Calculated properties

CdHgZnS3 in P3m1, -2.4% biaxial strain in the (0001) plane
functional: Stillinger-Weber (force field)
lowest q = 0 optical phonon frequency ν_opt (minus sign if imaginary): 53.91 1/cm

cubic CsO4Cl in F-43m, +2.4% biaxial strain in the (001) plane
functional: PBE
remark: doubtful
lowest q = 0 optical phonon frequency ν_opt (minus sign if imaginary): -39.61 1/cm

InTe in P-6m2, -1.5% biaxial strain in the (0001) plane
functional: PET-OMat-S+D3(BJ) (machine-learned potential)
lowest q = 0 optical phonon frequency ν_opt (minus sign if imaginary): 18.46 1/cm

Mg2Cd2S3Se in Cmmm
functional: PBE
lowest q = 0 optical phonon frequency ν_opt (minus sign if imaginary): 15.95 1/cm